| Formula | Space group | System | experiment | Theory | Remark | Result |
|---|---|---|---|---|---|---|
| Gd2Po4O11 | C2/c | - | - | HSE06 | - | theoretical band gap 2.8 eV |
| ZrAuAl | F-43m | temperature: 900, bands: hse06, carriers: holes, doping: 19 | - | strained cells' levels (r²SCAN, without spin-orbit coupling) | - | DP constant for holes 2.4 eV |
| GaSiAs(001) slab | P212121 | - | - | r²SCAN | - | surface energy γ 0.8 J/m^2 |
| K5Sr2O2 | P4/mmm | - | - | r²SCAN | - | G 5 GPa; Young's modulus (Y) 13 GPa |
| Te2O5 | P21 | - | - | the Bethe-Salpeter equation (on r²SCAN's bands) | - | lowest singlet exciton binding energy from the Bethe–Salpeter equation 0.587 eV; E(first bright exciton) − E(S_1) 100 meV; energy difference ΔE between the first non-dark singlet state and the lowest singlet state 0.000 meV; first bright exciton's total oscillator strength 0.43 per nm³; lowest bright exciton oscillator strength for optimally polarised light 1.3 per nm³; singlet–triplet energy gap ΔE_ST 166.3 meV |
| Zr2MnCo4SnSb2 | P3m1 | double counting: fixed, bands: r2scan, kelvin: 600 | - | r²SCAN+DMFT at 600 K with a fixed double counting | - | change in resistivity ρ on lowering the assumed scattering rate from Γ to Γ/10 5 %; paramagnetic PF (DMFT, 600 K) 1.9 μW/(cm K²); electronic contribution to the thermal conductivity of the paramagnetic phase at 600 K (DMFT) 2.9 W m-1 K-1 |
| LiPd2Te | Fm-3m | - | - | r²SCAN | - | volume 16 Å^3/atom |
| Cu2B2Se3S | C2 | - | - | r²SCAN | - | density ρ 5.37 g/cm^3; formation energy with respect to competing phases 43 meV/atom; cohesive energy 4.08 eV/atom |
| CsMgF3 | Pm-3m | - | - | r²SCAN | - | ΔE_f -3.5 eV/atom |
| Sn23O44 | P2/m | - | - | the Wannier-Mott model (on r²SCAN's masses and permittivity) | by the Wannier-Mott model | theoretical electron–hole binding energy counted in the optical gap E_opt 0.30 eV |
| DyHf4Hg5 | Cmmm | - | - | r²SCAN | - | ΔE_f -0.2 eV/atom |
| Mg5TaN4 | P2/c | - | - | PBEsol | - | density ρ 4.67 g/cm^3; formation energy with respect to competing phases 49 meV/atom; D(E_F) 0.11 per eV per atom |
| CrMoO3 | R-3 | - | - | r²SCAN+U | - | G 90 GPa; Young's modulus (Y) 236 GPa |
| Sm2Gd2Cu2TiO10 | P21 | - | - | r²SCAN+U | - | density ρ 7.51 g/cm^3 |
| MgPt2O4(100) slab | P42/mmc | - | - | r²SCAN | - | surface energy γ 0.0 J/m^2 |
| TiO2-II | - | - | density = 4.37 g/cm³ (srilankite); TiO2 (anatase, I41/amd): smallest direct gap = 3.5 eV | HSE06 | - | theoretical min. direct gap 4.30 eV; density ρ 4.37 g/cm^3; formation energy with respect to competing phases 29 meV/atom |